DFT results

r²SCAN gives an In atom (bonded to 6 O; 3.66 Å from the defect) at an O vacancy holding one H (charge -1; as H on metal; the missing O was bonded to 2 Ga and 1 Zn; nearest metals Ga at 1.9 Å, Zn at 2.1 Å, Ga at 2.7 Å, Ga at 3.1 Å and Zn at 3.4 Å) in amorphous InGaZnO4 (remark: not checked against measurements; a learned potential made the glass; it may ionize in a larger cell; metals trap two of the electrons, and in HSE06 such forms are almost never as stable as charge +1; without the cell's charged background, about 0.2 eV higher per unit of positive charge; with the core hole its sign may differ) an initial-state In 1s core-level binding energy shift relative to the In average in the defect-free film of -0.34 eV and a ΔEB(In 1s, initial state) with respect to the same site in the defect-free cell of -0.16 eV.